r²SCAN+U gives the (111) surface of CaCu3O4 (Pm-3n) a surface energy σ of 1.31 J/m².